DFT results

DFT (PBEsol) predicts that the (010) facet of Hf3ZrCN (space group Amm2) (t_film = 7.5 Å) has an avg. NN distance rNN of 2.209 Å, a slab thickness between the outermost nuclei of 6.596 Å and a shortest interatomic distance of 2.172 Å.
DFT (PBEsol) predicts that the (11-20) facet of germanium monosulfide (GeS) (space group R3m) (t_film = 11.3 Å) has an avg. NN distance rNN of 2.445 Å, a slab thickness between the outermost nuclei of 9.348 Å and a shortest interatomic distance of 2.389 Å.
DFT (PBE) predicts that the (11-20) surface of GaAl3PAs3 (space group R3m) (10.0 Å film) has an avg. NN distance rNN of 2.423 Å, a slab thickness between the outermost nuclei of 8.599 Å and a shortest interatomic distance of 2.327 Å.
DFT (PBE) predicts that the (100) surface of LiNiP (space group P4/nmm) (3.7 Å film) has an avg. NN distance rNN of 2.246 Å, a slab thickness between the outermost nuclei of 1.934 Å and a shortest interatomic distance of 2.137 Å.
DFT (PBEsol) gives the (101) facet of BaMn2Sb2 (space group I4/mmm) (t_film = 4.2 Å) (remark: not the ground state) an avg. NN distance rNN of 2.747 Å, a slab thickness between the outermost nuclei of 3.153 Å and a shortest interatomic distance of 2.578 Å.
DFT (PBEsol) gives a thin (110)-oriented layer of PdAl (ca. 9 Å thick, outermost aluminum exchanged for calcium) an avg. NN distance rNN of 2.603 Å, a z_max − z_min of the atomic positions of 8.024 Å and a substituent–host NN distance in the slab of 2.813 Å.
r²SCAN+D3(BJ) gives a 2D slab of antimony tribromide (SbBr3) (space group R-3) (N = 2 layers) an avg. NN distance rNN of 2.605 Å, a z_max − z_min of the atomic positions of 9.703 Å and an avg. interlayer spacing of 6.430 Å.
r2SCAN meta-GGA gives the (110) surface of AlN (space group Fm-3m) (4.3 Å film) an avg. NN distance rNN of 1.973 Å, a slab thickness between the outermost nuclei of 2.773 Å and a shortest interatomic distance of 1.956 Å.
DFT (PBEsol) gives the (11-20) facet of manganese bismuth (MnBi) (space group P6_3/mmc) (t_film = 8.4 Å) an avg. NN distance rNN of 2.784 Å, a slab thickness between the outermost nuclei of 6.516 Å and a shortest interatomic distance of 2.783 Å.
DFT (PBE) predicts that the (10-11) facet of α-aluminium oxide (t_film = 9.9 Å) has an avg. NN distance rNN of 1.807 Å, a slab thickness between the outermost nuclei of 9.750 Å and a shortest interatomic distance of 1.720 Å.
DFT (PBE) gives the (11-20) facet of SnHfGe2 (space group R3m) (t_film = 4.3 Å) (remark: doubtful: the cells may differ in a second way, such as a distortion that only some of them made, so their differences needn't come from the stated change) an avg. NN distance rNN of 2.739 Å, a slab thickness between the outermost nuclei of 2.614 Å and a shortest interatomic distance of 2.668 Å.
DFT (PBE) gives the (001) facet of anatase-type zirconium oxide (t_film = 5.4 Å) an avg. NN distance rNN of 2.084 Å, a slab thickness between the outermost nuclei of 3.732 Å and a shortest interatomic distance of 2.079 Å.